Calculated properties

compound & system & functional & remark & energy of the segregated solute minus that of the solute on a substitutional site in bulk RuAl [eV] \\
\hline
Sn_Al at the Σ3 (112)[1-10] STGB in CsCl-type RuAl & solute on the Al site 1.4 Å away from the interface plane, boundary area of 0.87 nm² per solute atom & r²SCAN & not checked against measurements; the host has moments that may be an artifact & -0.07 \\